DFT results

Q: What does r2SCAN with HSE06 band edges give for interstitial H in 4H-SiC [P63mc] (remark: a lower state may be missing; the host's gap may be too narrow)?
A: The (1−/1+) defect level above the top of the valence band is 1.82 eV and the (1−/1+) defect level below the bottom of the conduction band is 1.32 eV.

Q: What does r²SCAN give for an O atom (bonded to 1 In, 2 Ga and 1 Zn; 3.27 Å from the defect) at interstitial H (charge -1; as H on metal; nearest metals Ga at 1.5 Å, Zn at 2.7 Å, Ga at 2.8 Å, Ga at 3.0 Å and In at 3.0 Å) in reduced-density amorphous InGaZnO₄ (ρ = 5.24 g cm⁻³) (remark: not checked against measurements; a learned potential made the glass; usually not the lowest form at this charge; without the cell's charged background, about 0.2 eV higher per unit of positive charge; with the core hole its sign may differ)?
A: The initial-state ΔBE(O 1s) vs. the O mean in the defect-free film is -0.15 eV and the initial-state oxygen 1s core-electron binding energy minus that of the same atom without the defect is 0.05 eV.

Task: estimate the scalar-relativistic r2SCAN result for the isolated neutral Cl–Fe diatomic system (lowest state found, φ defined by V(r) = (Z_1Z_2e²/4πε_0r)φ(r)) (remark: not checked against measurements).
Answer: Coulomb screening factor for atoms 1.1 Å apart 0.00657, Coulomb screening factor for atoms 1.2 Å apart 0.00438, Coulomb screening factor for atoms 1.3 Å apart 0.00275, Coulomb screening factor for atoms 1.4 Å apart 0.00153, Coulomb screening factor for atoms 1.5 Å apart 0.000623 and Coulomb screening factor for atoms 1.6 Å apart -3.89e-05

Q: What does GGA-PBEsol give for Sn on P's site in zinc-blende InP [F-43m] (charge -1)?
A: The isotropic on-site force constant of Sn is 10.7 eV/Å².

Task: estimate the r2SCAN-D4/SMD//B3LYP-D4 result for the Si-N bond-breaking reaction in wet etching of silicon nitride (modeled as a Si(OH)₃-NHSiH₃ cluster) by aqueous OH⁻ with N(CH₃)₄⁺ (microsolvated by 3 additional H2O, c(preassociated etchant) = 1 mol/L, associative path) (remark: this method missed its lab check; the change with temperature is unreliable; ωB97M-V's Si-N barriers are far below those from measured etch rates).
Answer: decadic logarithm of the Eyring–Polanyi rate per bond in s⁻¹ at 80 °C with the pre-formed etchant complex at 1 mol dm⁻³ 4.4

Q: What does HISS give for H interstitial (H_i) near the interface, m-ZrO₂(001) on a-SiO₂ (amorphous SiO₂ layer, 6.3 Å away from interface 1, bonded to 1 oxygen when the charge is +1 and to 1 silicon when it is -1) (remark: one site in one model; shallow levels aren't counted; its depth differs with its charge)?
A: The thermodynamically stable charge state at EF = E_VBM of monoclinic ZrO₂ is 1 e and the stable charge with the Fermi level at the CBM of monoclinic ZrO₂ is -1 e.

Task: estimate the RPBE//rev-vdW-DF2 result for AlH₃I on the Al-terminated (110) surface of Al₃Ta (remark: the same calculation in rev-vdW-DF2 missed its lab check).
Answer: formation energy w.r.t. Al(s) + HI(g) + H₂(g) -1.78 eV

Q: What does transition-state theory on r2SCAN+rVV10 give for the reaction SnCl4 → SnCl3* + Cl* on dried amorphous SiO2, with strained, exposed Si and 1.4 free OH per nm² (1.45 nm² cell, gas at 10 Pa) (remark: this method missed its lab check on sticking probabilities; an unconfirmed saddle; one patch of a glass that a learned potential made; the product can fall back, so it assumes a further step that takes 1 s; the slab has a lower form; with estimated vibrations)?
A: The log10 of the net turnover frequency in s⁻¹ at 150 °C, neglecting competing reactions is 1.4, the log10 of the net turnover frequency in s⁻¹ at 250 °C, neglecting competing reactions is -1.2, the log10 of the net turnover frequency in s⁻¹ at 350 °C, neglecting competing reactions is -3.1 and the log10 of the net turnover frequency in s⁻¹ at 450 °C, neglecting competing reactions is -4.4.

Q: What does rev-vdW-DF2//r2SCAN+rVV10 give for WF6 adsorbed on a free monolayer of MoS2 (coverage 0.72 per nm², intact) (remark: not checked against measurements)?
A: The adsorption energy (negative if bound) is -0.23 eV.

Task: estimate the ωB97M(2)//PBE0-D3(BJ) result for the gas-phase reaction SiCl3(NiPr2) → SiHCl3 + iPrN=CMe2 (remark: not checked against measurements).
Answer: enthalpy change of the reaction at 298 K 140.1 kJ mol⁻¹

Task: estimate the r2SCAN+rVV10//rev-vdW-DF2 result for the reaction Ir(C2H4)2(acac)* → Ir(C2H4)(acac)* + C2H4* on Ir(211) (acac: acetylacetonate) (remark: the same calculation in rev-vdW-DF2 missed its lab check; it probably has a faster way to split; DFT didn't follow the whole path).
Answer: reaction barrier measured from the adsorbed reactant 0.33 eV and transition-state energy referenced to the vapour-phase reactant -3.59 eV

Task: estimate the transition-state theory on r2SCAN+rVV10 result for the reaction N-H* + MoOCl4 → N-MoOCl3* + HCl on amorphous Si₂N₂O substrate exposing 1.7 NH₂, 3.4 OH and 3.4 NH sites per square nanometer (10 Pa gas pressure, 1.18 nm² cell) (remark: this method missed its lab check on sticking probabilities; a lower path may exist; its edge-sharing tetrahedra may be unusually reactive; one patch of a glass that a learned potential made; other bonds change too; the slab has a lower form; with estimated vibrations).
Answer: log10 of the pre-exponential factor for the reaction from the adsorbed state in s⁻¹ at 250 °C 11.6 and log10 of the rate constant from the adsorbed state in s⁻¹ at 250 °C 3.2

Q: What does r2SCAN ΔSCF on r2SCAN+rVV10 geometries give for an O atom (in C9H10O2Ru; bonded to C, and to Si of the surface) of reacted RuCpEt(CO)2 (inserted into a surface Si-N bond) on amorphous Si3N4 with 4.3 NH2 and 4.3 NH per nm² (coverage 0.86 per nm²) (remark: its lab check passed, but had no case like this; one small patch, and a learned potential made the glass; the surface is metastable, as it has a lower form; other products may be lower)?
A: The BE(O 1s) relative to E_vac of the surface prior to adsorption (single-line experimental calibration) is 536.00 eV.

Q: What does transition-state theory on ωB97M-V//PBE0-D3(BJ) give for the gas-phase reaction BMe3 + H2O → BMe2(OH) + CH4 (remark: not checked against measurements; the barrier from the reactants' complex may be much higher)?
A: The common logarithm of the pseudo-unimolecular rate constant in s⁻¹ at 200 °C with the co-reactant at 100 Pa is -8.1, the common logarithm of the pseudo-unimolecular rate constant in s⁻¹ at 300 °C with the co-reactant at 100 Pa is -6.2 and the common logarithm of the pseudo-unimolecular rate constant in s⁻¹ at 400 °C with the co-reactant at 100 Pa is -4.9.

Task: estimate the HISS result for a polar-face SiO₂/4H-SiC structure with one Si atom near the interface replaced by C (SiC side of interface 2 between C-face 4H-SiC(000-1) and SiO₂, depth 1.4 Å, site with bonds to 4 C) (remark: one site in one model; includes a wider rearrangement of the stack; the same calculation in HSE06 missed its lab check).
Answer: disproportionation energy U_eff for 2 D^q → D^(q+1) + D^(q−1), q = +1 -1.24 eV and disproportionation energy U_eff for 2 D^q → D^(q+1) + D^(q−1), q = -1 -0.04 eV

Q: What does PBEsol on r2SCAN+rVV10 geometries give for Ce in place of Zr at the 180° domain wall on (010) in polar orthorhombic (Pca21) ZrO2 (with the tetragonal pattern kept and the polar layers in register, charge 0, defect at (0, 0, 0) of the non-polar parent's cell, one defect per 54 Å² of wall, wall moving with oxygen staying in its cation tetrahedron) (remark: not checked against measurements)?
A: The barrier to the wall stepping through the defect in the more favorable direction is 0.072 eV, the migration barrier for the domain-wall step through the defect, harder direction is 0.188 eV, the maximum cumulative energy rise as the domain wall passes the defect, easier direction is 0.379 eV, the Ea for domain-wall motion past the defect (overall, hard direction) is 0.379 eV and the domain-wall propagation barrier in the absence of the defect, at equal wall area is 0.098 eV.

Q: What does HSE give for substitutional As on the O site (As_O) in wurtzite zinc monoxide (charge 0, spin 1/2, about Cs symmetry, nucleus: O with 4 Zn at 1.96 to 1.98 Å, 3.3 Å from the atom with the most spin, mean of 2 alike)?
A: The ¹⁷O isotropic hyperfine coupling constant is -10.9 MHz, the uniaxial hyperfine constant b of the oxygen-17 nucleus (A∥ = a + 2b) is -4.35 MHz, the CQ(¹⁷O) is -0.96 MHz, the quadrupole asymmetry parameter is 0.70, the Voronoi spin population of the atom is 0.026 electrons and the site-projected net spin of s character (PAW sphere) is 0.002 electrons.

Task: estimate the B2GP-PLYP-D3(BJ)//ωB97X-D3(BJ) result for the gas-phase dissociative electron attachment e⁻ + AlMe3(NHMe2) → AlMe2(NHMe2)⁻ + CH3 (remark: not checked against measurements).
Answer: thermochemical threshold at 0 K 3.50 eV

Q: What does r2SCAN on r2SCAN+rVV10 geometries give for intact adsorbed C2H2 on clean Ru(0001) (surface coverage 0.99 nm⁻²)?
A: The Φ_(surface+adsorbate) is 4.65 eV.

Task: estimate the HSE06 on r2SCAN+rVV10 geometries result for Al,F-codoped t-ZrO₂ (P42/nmc) with 6.25% Al on the cation sublattice and 3.12% F on the anion sublattice (σ = 0, single SQS configuration, Zr₃₀Al₂O₆₂F₂) (remark: not checked against measurements).
Answer: calculated electronic band gap (counting any defect levels) 5.76 eV

Task: estimate the GGA-PBEsol result for perovskite SrTiO₃:Zr (1 Zr_Ti per 4 f.u.) ((110) epilayer with 0% biaxial strain, sp. gr. P1, pseudocubic a ≤ b) (remark: the same calculation in PBEsol on the r2SCAN+rVV10 structure missed its lab check; for one orientation of the dopants).
Answer: electronic contribution to the permittivity along a 5.56, high-frequency relative permittivity ε∞ in the b direction 5.56 and clamped-ion dielectric constant in the c direction 5.51

Q: What does LAK on r2SCAN geometries give for an H atom (neighbours Ga at 1.66 Å (which has 4 O), In at 2.17 Å (4 O); nearest O at 2.38 and 2.51 Å) at an O vacancy holding one H (charge 0; as H on metal; the missing O was bonded to 2 Ga and 1 Zn; nearest metals Ga at 1.9 Å, Zn at 2.5 Å, Ga at 2.7 Å, Zn at 3.1 Å and Zn at 3.2 Å) in a-InGaZnO (In:Ga:Zn = 1:1:2) (remark: a learned potential made the glass; this form is never the stable one in HSE06)?
A: The spin-up minus spin-down s-electron count in the atomic PAW sphere is 0.005 electrons.

Q: What does DD-RSH-CAM give for substitutional Fe on the Al site (Fe_Al) in rhombohedral aluminium trifluoride (remark: a further charge may be stable; the carriers may be the host's own; a charge may not be stable; this method missed its lab check)?
A: The highest thermodynamically stable charge state is 3 e.

Task: estimate the harmonic transition-state theory on r2SCAN+rVV10//rev-vdW-DF2 result for the reaction H2* → 2 H* on Al/Ni-terminated NiAl(110) precovered with 8.5 O per nm² (0.94 nm² cell) (remark: the same calculation in rev-vdW-DF2 missed its lab check on clean surfaces' barriers).
Answer: base-10 logarithm of the forward reaction rate constant in s⁻¹ at 200 °C 9.2, base-10 logarithm of the forward reaction rate constant in s⁻¹ at 300 °C 9.5, base-10 logarithm of the forward reaction rate constant in s⁻¹ at 400 °C 9.6, common logarithm of the rate constant of the back reaction in s⁻¹ per site, at 300 °C and unit coverages 11.7 and log₁₀ of the reaction probability per gas-surface collision at 300 °C, without blocking by the layer -2.6